DFT results

intermetallic MoIrPt [Imm2] | DFT-r2SCAN | Drude plasma energy ħΩ_p: 6.44 eV | root-mean-square Fermi velocity: 6.32 ×10⁵ m/s | bulk resistivity × electron mean free path: 8.06 ×10⁻¹⁶ Ω m² | smallest principal plasma frequency: 4.21 eV | maximum Drude plasma frequency: 8.55 eV | ρ0λ along the best axis: 4.54 ×10⁻¹⁶ Ω m²
strontium ruthenium fluoride (SrRuF₅) [C2/c] | DFT-r2SCAN | electron effective mass along b: 22 m₀ | electron effective mass along [100]: 25 m₀
barium silver chloride (BaAg₂Cl₆) [Immm] | r2SCAN+rVV10 | real part of the dielectric function at 633 nm: 1.7 | ε2 at 633 nm: 1.4
Ge₄As₂Te₇ [R3̄m] | GW (G₀W₀@HSE06) | calculated minimum direct energy gap: 0.45 eV | quasiparticle weight at the valence band maximum: 0.78 | Z_CBM: 0.77
Tl2TcCl2F4 [C2/m] | DFT-r2SCAN | maximum spin moment within an atomic sphere: 1.69 μ_B
nickel niobium antimonide (Ni₂NbSb) [P6₃/mmc] | DFT-r2SCAN | density of states at the Fermi level with spin-orbit coupling: 0.24 per eV per atom
indium titanium tantalum oxide (InTiTaO₆) [P3̄1c] | DFT-r2SCAN | electric field gradient Vzz at In: 0.153 ×10²¹ V/m² | In-site field-gradient asymmetry parameter: 0.00 | unsigned quadrupole coupling constant (QCC) of In: 2.85 MHz | maximum indium nuclear quadrupole resonance (NQR) frequency: 0.474 MHz | electric field gradient Vzz at Ti: 1.29 ×10²¹ V/m² | Ti-site field-gradient asymmetry parameter: 0.00
rubidium manganese oxide (Rb₃MnO₃) [P2₁/c] | r2SCAN+U | average Rb Bader charge: 0.81 e | average Mn Bader charge: 1.60 e | average O Bader charge: -1.35 e
strontium gold aluminum germanide (Sr₂Au₄AlGe₃) [P4̄m2] | DFT-r2SCAN | average volume per atom: 21 Å3/atom
intermetallic TaV₅W₄ [P4/mmm] | DFT-r2SCAN | bulk resistivity times mean free path along the axis where the product is largest: 10.5 ×10⁻¹⁶ Ω m²
Ba(OH)2·3H2O [Pnma] | r2SCAN+rVV10 | mean Ba Bader volume: 24.2 Å³ | mean O Bader volume: 17.1 Å³ | mean H Bader volume: 1.7 Å³
intermetallic CaCu₃Zn₂ [Cmcm] | DFT-r2SCAN | bulk resistivity times mean free path along the axis where the product is largest: 22.5 ×10⁻¹⁶ Ω m²